Calculated properties

| Formula | System | Functional | Remark | 0 K thermochemical threshold energy [eV] |
|---|---|---|---|---|
| gas-phase dissociative electron attachment e⁻ + Se(OH)(OMe) → Se(OMe)⁻ + OH | - | r2SCAN-D4//ωB97X-D3(BJ) | not checked against measurements | 1.02 |
| gas-phase electron-impact dissociative ionization e + HfCl4(NH3) → HfCl3(NH3)⁺ + Cl + 2e | - | B2GP-PLYP-D3(BJ)//ωB97X-D3(BJ) | not checked against measurements | 11.03 |
| gas-phase dissociative ionization e⁻ + Ti(OMe)2 → Ti(OMe)⁺ + OCH3 + 2 e⁻ | - | B2GP-PLYP-D3(BJ)//ωB97X-D3(BJ) | not checked against measurements | 11.10 |
| gas-phase dissociative ionization e⁻ + MeN=CH2 → CH2NCH2⁺ + H + 2 e⁻ | parent molecule: N-methylmethanimine | CCSD(T)//ωB97X-D3(BJ) | - | 10.58 |